According to DFT (LDA), PbCdO2 (space group C2/m) has a volume of 15 Å³ per atom.
At the MACE-MPA-0 (machine-learned potential) level, TiRuIr$_{2}$O$_{8}$ (space group Pmmm, no. 47) (biaxially strained by +2% in the (001) plane) shows a volume of 11 Å³ per atom.